alpha-quartz SiO2 (P3221), S on O's site next to Sn on Si's site, net spin 0 μB at charge +2 and 1 μB at charge +1, in a metastable form at charge +1
functional: HISS
remark: it has rearranged away from the named sites; one charge is never the lowest (negative U); one vibration describes it poorly; such values missed their lab check
S (q = +2, from the q = +1 geometry): 77
effective mode energy in charge state +2, one-dimensional +2/+1 configuration coordinate: 22 meV
S (q = +1, from the q = +2 geometry): 120
effective mode energy in charge state +1, one-dimensional +2/+1 configuration coordinate: 16 meV
emission linewidth at 0 K for electron capture by the +2 charge state: 0.59 eV
0 K emission peak width (FWHM) for capture of a VBM hole by the +1 charge state: 0.52 eV